Calculated properties

When Pt2ScLaSi2 in P-3m1 is calculated with r2SCAN meta-GGA, the mean Bader basin volume (La) is 21.9 Å³, the mean Bader basin volume (Sc) is 9.8 Å³, the mean Bader basin volume (Pt) is 25.3 Å³ and the mean Bader basin volume (Si) is 16.6 Å³.

We ran r2SCAN meta-GGA on Mn2Th2Si2C in C2/m and found that its mean Bader basin volume (Th) is 22.0 Å³, its mean Bader basin volume (Mn) is 12.9 Å³, its mean Bader basin volume (Si) is 21.4 Å³ and its mean Bader basin volume (C) is 13.7 Å³.